Computed values

CaCdZnTe2Se (C2) was studied in PET-OMat-S+D3(BJ) (machine-learned potential), where its mean atomic volume equals 32.5 Å³ per atom. LaZnPO (R-3m) (-4.5% uniaxial strain along [11-20]) was studied in MACE-MPA-0 (machine-learned potential) (remark: without LO-TO splitting), where its top zone-centre optical mode equals 384 cm-1. ScZr2N3 (P-3m1) (on the lattice of YZr2N3) was studied in r²SCAN, where its density of states within about 0.2 eV of the Fermi energy equals 0.284 states/eV per atom. RuLaBa2O6 (P-1) (+1% biaxial strain in the (100) plane) was studied in r²SCAN (remark: not the ground state; without LO-TO splitting), where its top zone-centre optical mode equals 731 cm-1. Within r2SCAN+SOC, CdZn2Ge3As6 (C2) is found to have a density of states within about 0.4 eV of the Fermi energy of 0.093 states/eV per atom. Ti4AuSiC2 (P-6m2) was studied in PET-MAD-S 1.6 (machine-learned potential), where its minimum optical phonon frequency ω_min at the Γ point (imaginary modes negative) equals 84.36 cm-1. InC3O6H3 (R3m) was studied in DFT-LDA (remark: doubtful: it includes the strain energy of another functional's geometry), where its ΔE_f equals -1.16 eV/atom. RuSrP (P4/nmm) was studied in MACE-MPA-0 (machine-learned potential), where its G_H equals 30.82 GPa, its Young's modulus E in the Hill approximation equals 77.67 GPa, its elastic tensor component C11 equals 140.9 GPa, its elastic tensor component C12 equals 57.02 GPa, its elastic tensor component C13 equals 30.22 GPa and its elastic tensor component C33 equals 49.09 GPa. SnMnRb2S4 (I-42m) was studied in PBEsol+U, where its calculated energy gap equals 1.99 eV. Zr2SSe2Te (Cm) (-1% uniaxial strain along [010]) was studied in DFT-LDA, where its density of states within about 0.2 eV of the Fermi energy equals 0.126 states/eV per atom. Within GGA-PBEsol, Ir2SrAs2 (I4/mmm) (remark: without LO-TO splitting) is found to have a top zone-centre optical mode of 265 cm-1. Al2STe2 (Imm2) was studied in WC, where its directionally averaged hole effective mass (harmonic mean) equals 0.510 m_e. Within HSE, ruthenium monosilicide (F-43m) (remark: doubtful: it includes the strain energy of another functional's geometry) is found to have a ΔE_f of 0.22 eV/atom. As measured, RuSi (phase not stated) has a formation enthalpy of -67 kJ/mol (298 K). GaPdLaCa (F-43m) was studied in HSE, where its mean atomic volume equals 24.8 Å³ per atom. Within PET-MAD-S 1.6 (machine-learned potential), Ti3N (R-3c) is found to have a minimum optical phonon frequency ω_min at the Γ point (imaginary modes negative) of 145.7 cm-1. AuPd2Sn (P3m1) was studied in GGA-PBEsol, where its calculated energy gap equals 0.00 eV. WIr3 (Pm-3m) was studied in DFT-LDA, where its calculated energy gap equals 0.00 eV. Within MACE-MPA-0 (machine-learned potential), Zr3SnH (Pm-3m) (remark: without LO-TO splitting) is found to have a top zone-centre optical mode of 1035 cm-1. Ni4Mn (Immm) was studied in r²SCAN, where its mean atomic volume equals 11.2 Å³ per atom. hafnium digermanide (P6_222) was studied in SevenNet-0 (machine-learned potential), where its minimum optical phonon frequency ω_min at the Γ point (imaginary modes negative) equals 63.63 cm-1. GaAlAg2S2Te2 (P1) was studied in rev-vdW-DF2, where its ΔE_f equals -0.50 eV/atom. Sn2GeSTe2 (P3m1) (at 2 GPa) was studied in HSE, where its calculated direct gap E_g,dir equals 0.458 eV. Within HSE, AlZn2Y3 (P4/mmm) is found to have a minimum optical phonon frequency ω_min at the Γ point (imaginary modes negative) of 91.26 cm-1. Within GGA-PBEsol, AgGeTaO5 (C2/c) (remark: without LO-TO splitting) is found to have a top zone-centre optical mode of 919 cm-1. Within r²SCAN, ZnMnV (I4mm) (remark: without LO-TO splitting) is found to have a top zone-centre optical mode of 321 cm-1. Within r²SCAN, Cu5S2SeTe2 (R3m) is found to have a calculated energy gap of 0.00 eV. Pt3Pd3La4Y2 (I4/mmm) was studied in WC, where its density of states within about 0.4 eV of the Fermi energy equals 0.779 states/eV per atom. In2AuTi (P4/mmm) was studied in HSE, where its density of states within about 0.2 eV of the Fermi energy equals 0.462 states/eV per atom, its Fermi velocity averaged over the Fermi surface equals 5.237 10⁵ m/s, its G_H equals 42.83 GPa, its Young's modulus E in the Hill approximation equals 113.5 GPa, its elastic tensor component C11 equals 153.3 GPa and its elastic tensor component C12 equals 85.70 GPa. SnPdAu2 (I-4m2) was studied in MACE-MPA-0 (machine-learned potential) (remark: without LO-TO splitting), where its top zone-centre optical mode equals 125 cm-1. W2RuTiN4 (Pmm2) (on the lattice of TiNbW2N4) was studied in HSE, where its density of states within about 0.2 eV of the Fermi energy equals 0.371 states/eV per atom. Within LDA (VWN), V4GeSiN2 (P-6m2) is found to have a density of states within about 0.2 eV of the Fermi energy of 0.835 states/eV per atom. Within GGA-PBEsol, AlHf2 (P-62m) is found to have an incompressibility of 113 GPa.